Calculated properties

formula & symmetry & system & method & remark & CBM effective mass [m0] \\
\hline
Ba3SrTe4 & Pm-3m & +1% uniaxial strain along [110] & PBEsol & - & 0.35 \\
BaSrHfPbO6 & Pmmm & keeping the BaSrHfTiO6 lattice & r2SCAN & - & 0.35 \\
SrCaTi2O6 & I-42m & biaxially strained by -1.5% in the (001) plane & optB88-vdW & doubtful & 0.87 \\
MgCd3S4 & Amm2 & - & PBEsol & - & 0.15 \\